{"compound": "Co5Te6", "space_group": "R-3", "method": "PBEsol", "bulk modulus B_0 [GPa]": 115}
{"compound": "TaTiNb4Ge4", "space_group": "P4/m", "method": "PBEsol", "cell volume per atom [Å3/atom]": 16.2}
{"compound": "BaCu2HfSe4", "space_group": "I222", "system": "(010)-oriented surface, 11.5 Å thin film", "method": "PBEsol", "surface energy [J m⁻²]": 0.16}
{"compound": "TiSi2", "space_group": "C2/c", "system": "Ta substituting for Ti, 1 in 10", "method": "vdW-DF-cx", "D(E) averaged from about 0.4 eV below to about 0.4 eV above E_F [states/eV per atom]": 0.313}